First-principles data

* amorphous InGaZnO4 of low density (5.24 g/cm³), H atom (neighbours Ga at 1.57 Å (which has 3 O); nearest O at 2.75 and 2.81 Å) at an O vacancy holding one H (charge 0; as H on metal; the missing O was bonded to 2 Ga and 2 Zn; nearest metals Ga at 1.7 Å, Zn at 2.5 Å, Ga at 2.9 Å, In at 3.3 Å and Zn at 3.5 Å): r2SCAN (remark: not checked against measurements; a learned potential made the glass; this form is never the stable one in HSE06) isotropic ¹H HFCC 17 MHz, ¹H hyperfine coupling tensor principal component (smallest in magnitude) 14.4 MHz, ¹H hyperfine interaction along the principal axis of second-strongest coupling 14.6 MHz, principal ¹H hyperfine coupling constant of greatest magnitude 22.2 MHz